Calculated properties

the Ar + Cd system (two neutral atoms in free space) (lowest electronic state found, relative to the separated-atom limit) was studied in scalar-relativistic r2SCAN (remark: not checked against measurements), where its interaction energy (0.25 Å apart) equals 9073.5 eV, its interaction energy (0.3 Å apart) equals 6061.8 eV, its interaction energy (0.35 Å apart) equals 4139.4 eV, its interaction energy (0.4 Å apart) equals 2896.1 eV, its interaction energy (0.5 Å apart) equals 1557.3 eV and its interaction energy (0.6 Å apart) equals 916.1 eV.
Substitutional Al on the Sc sublattice paired with a single Sc vacancy in Al2 Sc1 [Fd-3m] was studied in DFT (PBEsol) (remark: not checked against measurements), where its binding energy (positive if they attract) (Sc vacancy and Al on Sc's site) equals -0.07 eV.
The N–N complex (N_i–N_i) in Ga1 N1 (minimum-energy configuration at every charge state) was studied in HSE06 hybrid DFT (remark: not checked against measurements), where its transition level above valence band (+1/0) equals 2.34 eV, its pressure coefficient of the transition level's height above the valence band (+1/0) equals -2 meV/GPa and its pressure coefficient of the transition level's depth below the conduction band (+1/0) equals 40 meV/GPa.
An N atom (in C6H18N3Sn; bonded to 2 C and Sn) of reacted Sn(NMe2)4 (split into C6H18N3Sn (on Ir) and C2H6N (on Ir)) on pristine Ir(111) (surface coverage 0.98 nm⁻²) was studied in r2SCAN on r2SCAN+rVV10 geometries (remark: other products may be lower), where its Bader charge of N (ground state) equals -1.26 e.